Calculated properties

La2NiIrSi2 (Imm2) by revTPSS -> mass density 7.87 g/cm^3, N(E_F) 0.72 per eV per atom